First-principles data

## hydrogen-assisted abstraction MoO2Cl2* + H* → MoO2Cl* + HCl* on Mo(321) precovered with 10.8 H per nm², 1.11 nm² of surface per periodic cell
r2SCAN+rVV10//rev-vdW-DF2 results
remark: the same calculation in rev-vdW-DF2 missed its lab check on clean surfaces' barriers; the layer rearranges into a higher form than its reference, and a lower one may exist; only an estimate, as no saddle converged; the clean surface's value is doubtful
transition-state energy relative to that on the clean surface, both referenced to the gas phase: 1.53 eV

## an isolated pair of neutral Al and Y atoms, lowest electronic state found, spin-unrestricted
scalar-relativistic r2SCAN results
remark: spin-contaminated, so the true ground state's may differ
N_α − N_β at R = 2.4 Å: 2

## H adsorbed on the Ru(0001) surface with 1.9 preadsorbed EtCp ligands per nm², 1.59 nm² of surface per periodic cell
rev-vdW-DF2 results
remark: this method missed its lab check on clean surfaces
reaction energy of formation from gaseous H2: -0.61 eV

## amorphous phase of InGaZnO4 (3 K/ps quench), O atom (neighbours Ga at 1.94 Å (which has 5 O), Zn at 2.01 Å (4 O), In at 2.06 Å (4 O); 2.79 Å from the defect) at an O vacancy (charge 0; the missing O was bonded to 1 Ga and 2 Zn; nearest metals Ga at 1.4 Å, Zn at 1.8 Å, Zn at 1.9 Å, Ga at 2.9 Å and Ga at 3.0 Å)
r2SCAN ΔSCF results
remark: not checked against measurements; a learned potential made the glass
O 1s core-level binding energy shift relative to the O average in the defect-free film: -0.78 eV

## the gas-phase dissociative electron attachment e⁻ + BH3(py) → BH2(py)⁻ + H, py: pyridine
B2GP-PLYP-D3(BJ)//ωB97X-D3(BJ) results
remark: not checked against measurements
E_th (thermochemical, 0 K): 2.53 eV

## Ca/Hf co-doped rocksalt GaN with 4.17% Ca and 4.17% Hf on the cation sites, σ = 0, single SQS configuration, Ga44Ca2Hf2N48
GGA-PBEsol results
remark: not checked against measurements
lattice parameter a: 4.268 Å

## CH3N(CH)CH2CN(CH)CH3* fragmentation step giving CH3N(CH)CCH2* + CH3NCH* on a CoAl(110) slab with an Al/Co mixed termination
r2SCAN+rVV10//rev-vdW-DF2 results
remark: not checked against measurements; the slab's lower magnetic state isn't used
energy of reaction with all species adsorbed separately: -1.20 eV

## Sr-site-substituted SrTiO3 in the perovskite structure (3 Ba per 4 f.u.), lowest arrangement found, (001) film clamped to the lattice of LaNiO3, space group P4mm, pseudocubic axes a ≤ b
GGA-PBEsol results
remark: the same calculation in PBEsol on the r2SCAN+rVV10 structure missed its lab check; for one orientation of the dopants
electronic contribution to the permittivity along a: 5.94
b-axis optical permittivity: 5.94
optical-frequency dielectric constant for E ∥ c: 4.98

## gas-phase reaction Al(MeCp)Cl2 → AlHCl2 + cyclo[C(CH2)CHCHCHCH]
ωB97M-V//PBE0-D3(BJ) results
remark: this method missed its lab check on main-group barriers; a bond opens before this saddle, over an unknown barrier
enthalpy barrier at 298 K for one step: 222.3 kJ mol⁻¹

## post-reaction complex of the ligand exchange Ta(CH3)3Cl2 + BH3 → TaH(CH3)2Cl2 + BH2CH3 in the gas phase, spin-zero state
PW6B95-D3(BJ)//ωB97X-D3(BJ) results
remark: not checked against measurements
enthalpy relative to the separated reactants at 298 K: -160.4 kJ mol⁻¹

## gaseous GaCl2(NSi2H6), name: dichloro(disilylamido)gallium
ωB97M-V//ωB97X-D3(BJ) results
ionisation energy (vertical): 10.05 eV

## Si2N2O (space group No. 36), V_O center, M_tot = 0 μ_B at q = 0, M_tot = 1 μ_B at q = -1
DD-r2SCAN + one-dimensional multiphonon theory with HSE06 coupling results
remark: from an extrapolated curve; such values missed their lab check badly, and real capture can be far faster
direct NMP electron capture cross section, 300 K, charge state 0: 3.4e-16 cm²

## β-Si3N4, Re_Si center, lowest-energy configuration for each charge state
HSE06 hybrid DFT results
remark: not checked against measurements
change in charged-state formation energy at E_F = VBM, q = -1, hydrostatic ΔV/V = -1.5%: 201 meV
change in charged-state formation energy at E_F = VBM, q = -1, hydrostatic ΔV/V = +1.5%: -201 meV
strain-induced shift in formation energy under -2% in-plane biaxial strain on (001), q = -1, E_F = E_VBM: 276 meV
strain-induced shift in formation energy under +2% in-plane biaxial strain on (001), q = -1, E_F = E_VBM: -323 meV
E_form(ε = -1%) − E_form(ε = 0), uniaxial σ ∥ [100], q = -1, E_F = E_V, lowest-energy orientation: -4 meV
E_form(ε = +1%) − E_form(ε = 0), uniaxial σ ∥ [100], q = -1, E_F = E_V, lowest-energy orientation: -128 meV

## Hf(MeCp)2Me(OMe) adsorbed on amorphous SiO2 with 2.1 OSiMe3 and 2.1 OH per nm², undissociated, 0.69 molecules/nm²
r2SCAN+rVV10 results
remark: not checked against measurements; one small patch, and a learned potential made the glass; the surface is metastable, as it has a lower form
E_ads (negative for stable adsorption): -1.09 eV

## an isolated pair of neutral Fe and Au atoms, lowest electronic state found, head-on collision, by centre-of-mass energy
scalar-relativistic Hartree-Fock results
remark: not checked against measurements
minimum internuclear distance at a collision energy of 1000 eV: 0.652 Å
minimum internuclear distance at a collision energy of 3000 eV: 0.4743 Å

## gaseous NI2, name: nitrogen diiodide
ωB97M-V//ωB97X-D3(BJ) results
remark: a ground state's spin is unsure; spin-contaminated
ΔE for cation relaxation from the neutral equilibrium structure: -0.20 eV

## Mo(CH3NCH2)(N(CH3)2)3 adsorbed on Si-terminated hexagonal MoSi2(10-11)
optB88-vdW//rev-vdW-DF2 results
remark: the same calculation in rev-vdW-DF2 missed its lab check; some starts fell apart, so it may be short-lived
formation energy taking Mo(s), CH4(g), NH3(g) and H2(g) as the reference states: 6.39 eV

## B/P co-doped amorphous silica (3 B and 2 P per 14 Si, Si28B6P4O75 supercell), reaction P-O + H2O → P-OH + H-O of one molecule with one P-O bond, local geometry of one site picked for a low-energy final state: 1.58 Å bond from the attacked P (4 O ligands) to the leaving O (bound to 1 P and 1 Si, 122° apart)
transition-state theory on r2SCAN+rVV10 results
remark: not checked against measurements; the glass is a bond-switching model; other bonds change too; no tunnelling or back reaction
log₁₀(k_0/s⁻¹) at 25 °C, with the zero-point term absorbed into the prefactor k_0: 13.1
base-10 logarithm of the unimolecular rate constant in s⁻¹ for reaction of the pre-reactive complex at 400 °C: -1.6
log10 of the reaction rate per bond in s⁻¹ at 400 °C, in equilibrium with the gas at 1 bar: -4.3
log₁₀(k_0/s⁻¹) at 400 °C, with the zero-point term absorbed into the prefactor k_0: 12.1
base-10 logarithm of the unimolecular rate constant in s⁻¹ for reaction of the pre-reactive complex at 900 °C: 3.9
log10 of the reaction rate per bond in s⁻¹ at 900 °C, in equilibrium with the gas at 1 bar: -0.4

## Si(110) surface with each topmost Si atom bonded to one F atom, etch step (*Si)SiF3 → *SiF + SiF2(g) (SiF2 leaving; once the site has reacted with 2 F2), computational cell spanning 1.25 nm² in the surface plane
rev-vdW-DF2//r2SCAN+rVV10 results
remark: not checked against measurements; may include the relief of strain in an etched pit
reaction energy (to the adsorbed products, before desorption): 0.64 eV

## clean RuAl(110) slab, Cl atom (in Cl3Hf; bonded to Hf, and to Ru of the surface) of reacted HfCl4 (split into Cl3Hf (on Al and Ru) and Cl (on Al and Ru)), surface concentration Γ = 1.00 nm⁻²
r2SCAN on r2SCAN+rVV10 geometries results
remark: other products may be lower
ground-state Bader charge of Cl: -0.59 e
Bader atomic charge q(Cl) in the core-hole final state, hole charge counted: -0.04 e
ΔN_Bader of the adsorbate (core-hole state minus ground state, overestimates charge transfer): 0.62

## Cu monomer on Al(100)
r2SCAN+rVV10 results
energy change when the adatom swaps with a surface atom: 0.181 eV

## organosilicate glass (SiCOH) with CH3/Si = 2/3 (Si27C18O45H54 model), reaction Si-O + HF → Si-F + H-O of one molecule with one Si-O bond, in the TS for cleavage of one 1.63 Å bond selected for a low saddle-point energy, between the attacked Si (bonded to 3 O, 1 C) and the leaving O (bonded to 2 Si, bond angle 134°)
r2SCAN+rVV10 results
remark: the glass is a bond-switching model; the highest of 2 saddles
net charge on the attacked Si by Bader partitioning: 3.13 e
q_Bader(leaving O): -1.57 e
AIM charge on the fluorine atom from the reactant molecule: -0.82 e
partial charge (Bader) on the transferred H: 0.68 e

## a-InGaZnO (In:Ga:Zn = 3:1:2), O atom (bonded to 2 In and 1 Ga; 2.72 Å from the defect) at an O vacancy holding one H (charge -1; as H on metal; the missing O was bonded to 2 In and 1 Ga; nearest metals Ga at 1.8 Å, In at 2.2 Å, In at 2.4 Å, Ga at 3.4 Å and Zn at 3.5 Å)
r2SCAN meta-GGA results
remark: not checked against measurements; a learned potential made the glass; it may ionize in a larger cell; metals trap two of the electrons, and in HSE06 such forms are almost never as stable as charge +1; without the cell's charged background, about 0.2 eV higher per unit of positive charge; with the core hole its sign may differ
initial-state contribution to the O 1s binding energy shift from the average over O atoms in the defect-free film: -0.36 eV
change in the atom's initial-state O 1s binding energy on introducing the defect: 0.09 eV

## protolytic equilibrium [Ga(OH)3(H2O)2] ⇌ H⁺ + [Ga(OH)4]⁻ + H2O in aqueous medium
r2SCAN-D4/SMD//B3LYP-D4 with 12 explicit outer waters results
remark: the same calculation in ωB97M-V/SMD missed its lab check; the method's mean absolute error on like measurements is 2.6 log units
−log₁₀ K_a (T = 25 °C): 4.6

## gas-phase reaction Mg(acac)2(NH2Me) → Mg(acac)2 + MeNH2, acac: acetylacetonato
a collision-limit estimate on PBE0-D3(BJ) results
remark: not checked against measurements
log10(k∞,max/s⁻¹) at 200 °C: 10.8
log10(k∞,max/s⁻¹) at 300 °C: 12.0
log10(k∞,max/s⁻¹) at 400 °C: 12.8

## Te_Se in free-standing monolayer 1T-HfSe2
r2SCAN+rVV10 results
remark: a lower bound, as the guest's own compounds aren't counted; not checked against measurements
ΔH_f(q = 0), Hf-rich, Te referenced to its elemental solid: -1.29 eV
ΔH_f(q = 0), Se-rich, Te referenced to its elemental solid: 0.91 eV

## clean Si0.5Ge0.5(100)-p(2×2) with buckled dimers, I atom (in H2ISi; bonded to Si, and to Si of the surface) of reacted SiH2I2 (split into H2ISi (on Ge and Si) and I (on Si)), surface concentration Γ = 0.82 nm⁻²
r2SCAN ΔSCF on r2SCAN+rVV10 geometries results
remark: not checked against measurements; one random arrangement of the alloy; other products may be lower
ΔE_B(I 3d5/2) relative to Si-bonded I in SiH2I2 gas: -0.93 eV
I 3d5/2 CLS in the initial-state approximation, relative to I bonded to Si in isolated SiH2I2 molecules: 1.36 eV
final-state term of ΔBE(I 3d5/2) vs. gas-phase SiH2I2 (reference I bonded to Si): -2.29 eV

## TiSi (space group No. 62), V_Si center
RPBE + defect scattering theory results
remark: not checked against measurements; only the initial slope, as a whole at.% may add far less
isotropic average of the dilute-limit defect resistivity per at.%: 131 μΩ cm per at.%

## a free-standing (101) film of 8 cation layers cut from polar orthorhombic (Pca21) Hf0.5Zr0.5O2, polar axis c, Hf and Zr in alternate planes, at +3% biaxial strain, bare
r2SCAN+rVV10 results
remark: not checked against measurements; it may have no barrier to the lower form; only metastable; the k-mesh can miss a band edge
bulk-based EA of the positively polarized surface: 1.43 eV
E_ea relative to the bulk conduction-band edge (negatively polarised face): 2.51 eV

## substitutional Mo atom occupying the Nb site at the (11-20) wall between 180° domains in R3c LiNbO3, wall of Y type, charge +1, defect at (0.5, 0.5, 0.5) in the non-polar parent phase's rhombohedral cell, coverage of one defect per 82 Å² of wall
LDA on r2SCAN+rVV10 geometries results
remark: not checked against measurements; uncorrected for its images' field, which can attract the wall
defect binding energy at the domain wall, where positive values favour binding: 0.021 eV
magnitude of the energy change of the defect from one domain to the other: 0.007 eV

## [TiOF3(OH)]²⁻ anion in water, square pyramidal, singlet
ωB97M-V/SMD//B3LYP-D4 with 12 explicit outer waters results
net intrinsic atomic orbital charge of the outer-sphere water molecules: -0.50 e

## fluorinated anatase TiO2(101) with an F coverage of 10.3 nm⁻², reaction TiCl2* + F* + HCl(g) → TiCl3* + HF(g) at a top Ti atom (originally bonded to 4 O and 2 F), simulation cell with a 1.16 nm² cross-section parallel to the surface
ωB97M-V//r2SCAN+rVV10 results
remark: not checked against measurements; a state may be metastable
ΔE_uptake of the ligand: 1.53 eV